{"compound": "amorphous Si₃N₄ film surface with NH₂ and NH site densities of 4.3 and 4.3 nm⁻², respectively", "system": "reaction N-[C2H6ClSi]* + Ru(EtCp)2 → N-Ru(EtCp)* + [C2H6ClSi]EtCp (Ru(EtCp)2 = bis(ethylcyclopentadienyl)ruthenium) at a full inhibitor layer of dichlorodimethylsilane (bound by SiMe2Cl2 + H* → SiC2H6Cl* + HCl; 2.6 per nm²), 1.16 nm² slab cell, gas phase at 10 Pa", "method": "transition-state theory on optB88-vdW//r²SCAN+rVV10", "remark": "not checked against measurements; from a constrained structure, not a true saddle; its edge-sharing tetrahedra may be unusually reactive; one patch of a glass that a learned potential made; the final products' energy is unknown; the slab has a lower form; with estimated vibrations", "log10(net TOF / s⁻¹) at 150 °C, without competing reactions": -62.7, "log10(net TOF / s⁻¹) at 250 °C, without competing reactions": -51.0, "log10(net TOF / s⁻¹) at 350 °C, without competing reactions": -43.0}
{"compound": "amorphous SiO2 with 4.1 OH per nm²", "system": "reaction O-[C3H9Si]* + HfCp2Cl2 → O-Hf(C5H5)2Cl* + [C3H9Si]Cl (HfCp2Cl2 = dichlorobis(cyclopentadienyl)hafnium) at a full inhibitor layer of (dimethylamino)trimethylsilane (bound by SiMe3(NMe2) + H* → SiC3H9* + C2H7N; 2.8 per nm²), 1.45 nm² cell, gas at 10 Pa", "method": "transition-state theory on HSE06-D3(BJ)//r²SCAN+rVV10", "remark": "not checked against measurements; a higher saddle may lie on the way; one patch of a glass that a learned potential made; the slab has a lower form; with estimated vibrations", "log10(net TOF / s⁻¹) at 150 °C, without competing reactions": -29.3, "log10(net TOF / s⁻¹) at 250 °C, without competing reactions": -24.3, "log10(net TOF / s⁻¹) at 350 °C, without competing reactions": -20.9}
{"compound": "pristine (100) surface of TiN", "system": "reaction Mo(cht)(CO)3 → C10H7MoO3* + H* (by C-H scission, on the surface's metal atoms; Mo(cht)(CO)3 = tricarbonyl(cycloheptatriene)molybdenum) at a full inhibitor layer of butanal (bound by butanal → C4H7O* + ½ H2; 5.6 per nm²), 1.78 nm² slab cell, gas phase at 10 Pa", "method": "transition-state theory on r²SCAN+rVV10", "remark": "not checked against measurements; a higher saddle may lie on the way; a product has no bond to the surface, and might desorb; its electronic state is in doubt; with estimated vibrations", "log10(net TOF / s⁻¹) at 150 °C, without competing reactions": -43.5, "log10(net TOF / s⁻¹) at 250 °C, without competing reactions": -35.8, "log10(net TOF / s⁻¹) at 350 °C, without competing reactions": -30.6}
{"compound": "clean (111) facet of Cu", "system": "reaction Zr(NMe2)4 → C8H23N4Zr* + H* (by C-H scission; Zr(NMe2)4 = tetrakis(dimethylamido)zirconium) at a full inhibitor layer of butanethiol (bound by BuSH → C4H9S* + ½ H2; 6.1 per nm²), 1.48 nm² slab cell, gas phase at 10 Pa", "method": "transition-state theory on rev-vdW-DF2//r²SCAN+rVV10", "remark": "not checked against measurements; a surface atom is drawn up, over an unknown barrier; from a constrained structure, not a true saddle; the final products' energy is unknown; with estimated vibrations", "log10(net TOF / s⁻¹) at 150 °C, without competing reactions": -37.6, "log10(net TOF / s⁻¹) at 250 °C, without competing reactions": -31.2, "log10(net TOF / s⁻¹) at 350 °C, without competing reactions": -26.9}
{"compound": "clean (0001) facet of Ru", "system": "reaction [C4H9S]* + Ru(dmpd)2 → dmpd* + [C4H9S]Ru(dmpd) (Ru(dmpd)2 = bis(2,4-dimethylpentadienyl)ruthenium) at a full inhibitor layer of butanethiol (bound by BuSH → C4H9S* + ½ H2; 5.7 per nm²), less one molecule per cell,, 1.57 nm² slab cell, gas phase at 10 Pa", "method": "transition-state theory on rev-vdW-DF2//r²SCAN+rVV10", "remark": "not checked against measurements; from a constrained structure, not a true saddle; the final products' energy is unknown; with estimated vibrations", "log10(net TOF / s⁻¹) at 150 °C, without competing reactions": -71.9, "log10(net TOF / s⁻¹) at 250 °C, without competing reactions": -58.7, "log10(net TOF / s⁻¹) at 350 °C, without competing reactions": -49.7}
{"compound": "non-crystalline HfO₂ with 6.7 surface OH groups per square nanometer", "system": "reaction C4H12NSi* + H2 → C4H13NSi + H* at a full inhibitor layer of bis(dimethylamino)dimethylsilane (bound by SiMe2(NMe2)2 + H* → SiC4H12N* + C2H7N; 1.7 per nm²), 1.19 nm² slab cell, gas phase at 10 Pa", "method": "transition-state theory on rev-vdW-DF2//r²SCAN+rVV10", "remark": "r2SCAN+rVV10 missed its lab check on layers' densities and losses; from a constrained structure, not a true saddle; one patch of a glass that a learned potential made; with estimated vibrations", "log10(net TOF / s⁻¹) at 150 °C, without competing reactions": -28.9, "log10(net TOF / s⁻¹) at 250 °C, without competing reactions": -23.1, "log10(net TOF / s⁻¹) at 350 °C, without competing reactions": -19.1, "log10(net TOF / s⁻¹) at 450 °C, without competing reactions": -16.2}
{"compound": "clean (110) facet of Mo", "system": "reaction imidazole → C3H3N2* + H* (by C-H scission), 1.12 nm² slab cell, gas phase at 10 Pa", "method": "transition-state theory on rev-vdW-DF2//r²SCAN+rVV10", "remark": "this method missed its lab check on sticking probabilities; an upper limit; no saddle was found", "log10(net TOF / s⁻¹) at 150 °C, without competing reactions": 4.5, "log10(net TOF / s⁻¹) at 250 °C, without competing reactions": 4.4, "log10(net TOF / s⁻¹) at 350 °C, without competing reactions": 4.4, "log10(net TOF / s⁻¹) at 450 °C, without competing reactions": 4.4}
{"compound": "Si(100)-(2×1), with one H on each dimer atom", "system": "reaction SiH2I2 → SiH2I* + I* (opening one of the surface's Si-Si bonds), 1.18 nm² cell, gas at 10 Pa", "method": "transition-state theory on optB88-vdW//r²SCAN+rVV10", "remark": "r2SCAN+rVV10 missed its lab check on sticking probabilities; with estimated vibrations", "log10(net TOF / s⁻¹) at 150 °C, without competing reactions": -15.8, "log10(net TOF / s⁻¹) at 250 °C, without competing reactions": -12.8, "log10(net TOF / s⁻¹) at 350 °C, without competing reactions": -10.8, "log10(net TOF / s⁻¹) at 450 °C, without competing reactions": -10.0}
{"compound": "clean (110) facet of W", "system": "reaction HfCp2Cl2 → C10H9Cl2Hf* + H* (by C-H scission; HfCp2Cl2 = dichlorobis(cyclopentadienyl)hafnium) at a full inhibitor layer of aniline (bound by aniline → C6H6N* + ½ H2; 2.0 per nm²), 1.48 nm² slab cell, gas phase at 10 Pa", "method": "transition-state theory on rev-vdW-DF2//r²SCAN+rVV10", "remark": "not checked against measurements; assumes that the H is carried off; with estimated vibrations", "log10(net TOF / s⁻¹) at 150 °C, without competing reactions": 2.8, "log10(net TOF / s⁻¹) at 250 °C, without competing reactions": 1.9, "log10(net TOF / s⁻¹) at 350 °C, without competing reactions": 1.4}
{"compound": "amorphous Al2O3 with 7.2 OH per nm²", "system": "reaction Mo(MeCp)(CO)2(NO) → Mo(MeCp)(CO)(NO)* + CO (Mo(MeCp)(CO)2(NO) = dicarbonyl(methylcyclopentadienyl)(nitrosyl)molybdenum), 1.11 nm² cell, gas at 10 Pa", "method": "transition-state theory on HSE06-D3(BJ)//r²SCAN+rVV10", "remark": "r2SCAN+rVV10 missed its lab check on sticking probabilities; one patch of a glass that a learned potential made; the slab has a lower form", "log10(net TOF / s⁻¹) at 150 °C, without competing reactions": -5.0, "log10(net TOF / s⁻¹) at 250 °C, without competing reactions": -4.5, "log10(net TOF / s⁻¹) at 350 °C, without competing reactions": -4.2, "log10(net TOF / s⁻¹) at 450 °C, without competing reactions": -3.9}
{"compound": "AlN(0001), with NH2 on three in four of the top Al atoms and NH3 on the rest", "system": "reaction N-H* + Ru(PhEt)(Et-chd) → N-Ru(Et-chd)(PhEt·H)* (Ru(PhEt)(Et-chd) = (1-ethyl-1,4-cyclohexadiene)(ethylbenzene)ruthenium), 1.00 nm² cell, gas at 10 Pa", "method": "transition-state theory on rev-vdW-DF2//r²SCAN+rVV10", "remark": "this method missed its lab check on sticking probabilities; a lower path may exist; crowded by its periodic images; includes a surface proton's move; the polar slab has an unscreened field; the product can fall back, so it assumes a further step that takes 1 s; with estimated vibrations", "log10(net TOF / s⁻¹) at 150 °C, without competing reactions": -32.0, "log10(net TOF / s⁻¹) at 250 °C, without competing reactions": -28.6, "log10(net TOF / s⁻¹) at 350 °C, without competing reactions": -26.7, "log10(net TOF / s⁻¹) at 450 °C, without competing reactions": -25.3}
{"compound": "non-crystalline TiO₂ with 4.1 surface OH groups per square nanometer", "system": "reaction O-H* + MoCl5 → O-MoCl4* + HCl at a full inhibitor layer of acetic acid (bound by AcOH + OH* → C2H3O2* + H2O; 4.1 per nm²), less one molecule per cell,, 1.46 nm² slab cell, gas phase at 10 Pa", "method": "transition-state theory on rev-vdW-DF2//r²SCAN+rVV10", "remark": "not checked against measurements; from a constrained structure, not a true saddle; one patch of a glass that a learned potential made; with estimated vibrations", "log10(net TOF / s⁻¹) at 250 °C, without competing reactions": 4.1, "log10(net TOF / s⁻¹) at 400 °C, without competing reactions": 3.8, "log10(net TOF / s⁻¹) at 550 °C, without competing reactions": 3.0}